Simulation summary

| formula | space group | system | method | remark | result |
|---|---|---|---|---|---|
| SrBeAsH | P3m1 | (11-20) surface, 4.0 Å film | hybrid DFT (HSE06) | - | computed smallest direct gap 2.566 eV |
| CoFe8 | I4/mmm | - | DFT (PBEsol) | - | density of states within about 0.2 eV of the Fermi level 0.846 states/eV per atom; spin polarisation near the Fermi level 32.28 %; shear modulus (Hill average) 100.7 GPa; Young's modulus (Hill average) 260.4 GPa; elastic constant C11 305.0 GPa; elastic constant C12 162.8 GPa |
| S2Se3Sn6 | C2/m | - | PET-OMAD-S (machine-learned potential) | - | bulk modulus 43 GPa |
| ordered W0.5Mo0.5S0.25Te1.75 | P1 | neutral native Mo interstitial (Mo(i)), 24-site supercell | DFT (r2SCAN) | doubtful: the moment doesn't fit the electron count, so bands are partly filled on this k-mesh | net spin moment of the cell 0.889 μB; largest spin moment on one atom 0.598 μB |
| AsGa6N3P2 | C222 | Hg substituting for Ga (Hg(Ga)) (site 2 of 2), dopant: Hg, 8.33% | HISS | - | net spin moment of the cell 1 μB; largest spin moment on one atom 0.213 μB |
| benitoite-type BaO9Si4 | - | - | DFT (r2SCAN) | - | median energy of the optical transitions 13.64 eV |
| (100) Ni2PtRh surface | I-4m2 | 5.5 Å thick film | DFT (r2SCAN) | - | work function 4.97 eV |
| (010) Pu surface | Fddd | 4.1 Å thick film | hybrid DFT (HSE06) | - | work function 3.30 eV |
| BiIn3Te2 | I4/mmm | Sn substituting for In (Sn(In)) (next to 4 Bi and 2 Te), 1 in every 15 substituted | DFT (r2SCAN) | - | density of states within about 0.4 eV of the Fermi level 0.346 states/eV per atom |
| GaAl6N3P4 | R3m | neutral Ga-on-Al antisite (site 5 of 6), 42-atom cell, from the pure elements | SCAN | doubtful: it includes the strain energy of another functional's geometry | formation energy 0.57 eV |
| Ag3Co4Ni | Cmmm | - | EAM (force field) | doubtful: the cell and its end members may not have kept one structure | energy of mixing from Ni5Ag3 and Co5Ag3 in the Cmmm structure 1.688 meV/atom |
| Zn3MoN4 | Pmn21 | C substituting for N (site 2 of 3), 1 in 16 | vdW-DF2 | - | net spin moment of the cell 1 μB; largest spin moment on one atom 0.220 μB |
| LiO2RbZn | I-4m2 | Cd substituting for Li (Cd(Li)), 1 in every 5 substituted | DFT (r2SCAN) | doubtful | substitution energy 4.43 eV |
| (11-20) AuCuPdSn2 surface | P3m1 | 8.8 Å thick film | N12 | - | work function 4.13 eV |
| HfO4Sn | Pmmm | Cl substituting for O (Cl(O)) (next to 1 Hf and 2 Sn), dopant: Cl, 3.12% | hybrid DFT (HSE06) | - | computed widest gap near the Fermi level 3.308 eV; computed gap between filled and empty levels 0.000 eV |
| ordered In0.5Ga0.5BP2 | Amm2 | Hf substituting for In (Hf(In)), 1 in every 4 substituted | hybrid DFT (HSE06) | doubtful: it includes the strain energy of another functional's geometry | substitution energy -0.18 eV |
| Sc4AuSe3 | P2/c | (010) surface, 7.7 Å film | hybrid DFT (HSE06) | - | density of states within about 0.2 eV of the Fermi level 0.696 states/eV per atom |
| Ag2Ga4VZr | P4mm | - | r2SCAN+D3(BJ)-ATM | doubtful: the cells may be in different spin or electronic states, so their differences needn't come from the stated change | density of states within about 0.4 eV of the Fermi level 0.546 states/eV per atom |
| monoclinic TaTe2 | C2/m | - | rVV10 | - | bulk modulus 42 GPa |
| CsPbI3 | Cmcm | - | DFT (r2SCAN) | - | lattice constant a 4.783 Å; lattice constant b 15.84 Å; lattice constant c 12.41 Å; density 5.092 g/cm³; mean distance to the nearest neighbour 3.375 Å; mean distance from I to its 2 nearest neighbours 3.255 Å |
| AgMgZr | - | (110)-oriented film, ca. 12 Å thick, in the ordered crystal's own setting | hybrid DFT (HSE06) | - | computed band gap 0.00 eV |
| cotunnite-type MnF2 | Pnma | (001) surface, 3.4 Å film | DFT (PBEsol) | not the ground state | surface energy 0.08 J/m2 |
| BaCuSnSb | Cmcm | (001) surface, 12.0 Å film | hybrid DFT (HSE06) | - | computed band gap 0.00 eV |
| Ca2RuSi2 | C2/m | - | PET-MAD-S 1.6 (machine-learned potential) | - | volume 20.9 Å³/atom |
| In5GaP2As4 | P3m1 | neutral In-on-P antisite (next to 4 In), 36-atom cell | AM05 | doubtful: the moment doesn't fit the electron count, so bands are partly filled on this k-mesh | computed gap between filled and empty levels 0.000 eV |
| Nb2B3 | Cmcm | (001) surface, 7.8 Å film | hybrid DFT (HSE06) | doubtful: it includes the strain energy of another functional's geometry | surface energy 3.29 J/m2 |
| Rb2NaMnO4 | P21/m | Re substituting for Mn, 1 in 4 | DFT (r2SCAN) | - | computed widest gap near the Fermi level 1.337 eV; computed gap between filled and empty levels 1.337 eV |
| (110) CoFe2 surface | I4/mmm | 5.9 Å thick film | DFT (r2SCAN) | - | density of states within about 0.2 eV of the Fermi level 0.736 states/eV per atom; spin polarisation near the Fermi level -63.04 %; largest spin moment on one atom 3.087 μB |
| Sn6CuAg5 | R-3 | - | hybrid DFT (HSE06) | - | density of states within about 0.4 eV of the Fermi level 0.329 states/eV per atom |
| Mg4Ag6InHg | P2/m | - | DFT (r2SCAN) | - | volume 18.4 Å³/atom |
| (110) IrMnNbRu surface | F-43m | 8.7 Å thick film | PBEsol+DMFT | - | largest lasting moment of a d shell in the paramagnet 3.951 μB; largest instantaneous moment of a d shell 4.054 μB |
| MgSc4ZnO8 | R3m | Li substituting for Zn, 1 in 4 | r2SCAN+rVV10 | - | substitution energy 1.61 eV |